First-principles data

formula	space group	method	D(E) averaged from about 0.4 eV below to about 0.4 eV above E_F [states/eV per atom]
Cd3PtAu2	P4/mmm	MS0	0.302